Simulation summary

Crystal  Symmetry  Case  Functional  Result  experimental value
hexagonal La2O3  No. 164  under +1.2% shear between [0001] and [11-20]  DD-PBE0  calculated smallest direct gap 5.839 eV  La2O3 (C-form, Ia-3): optical gap = 5.6 eV (film, onset of strong absorption, UV absorption edge)
RbAlSiO4  No. 82  cell parameters taken from KAlSiO4  HSE06 hybrid DFT  calculated smallest direct gap 6.491 eV  -
MgCuP  No. 216  -  HSE06 hybrid DFT  calculated smallest direct gap 1.842 eV; hole mass (harmonic mean over directions) 0.271 m_e  -
Cu2HgBrCl2I  No. 1  +0.8% isotropic strain within the (001) plane  optB88-vdW  calculated smallest direct gap 0.394 eV  -
CsAcSe2  No. 194  (11-20)-plane biaxial strain: +1.6%, cell clamped out of plane  TPSS  calculated smallest direct gap 2.788 eV  -
TiSi3C4  P3m1  -  M08-HX  calculated smallest direct gap 4.420 eV  -
InBrCl2  No. 1  -  rVV10  calculated smallest direct gap 2.530 eV  -
Ge3As4  No. 215  cell parameters taken from Sn3As4  HSE06 hybrid DFT  calculated smallest direct gap 0.361 eV  -